DFT-LDA predicts that GaAlIn4As6 (Cm, #8) (remark: doubtful: it includes the strain energy of another functional's geometry) has an energy relative to the composition-weighted average of In2GaAs3 and In2AlAs3 in their Imm2 forms of 0.544 meV atom⁻¹.